DFT results

Sr2BiNbO6 (P4mm) | HSE | theoretical band gap: 3.12 eV
triclinic C24H26Co (#2) | HSE | theoretical band gap: 2.61 eV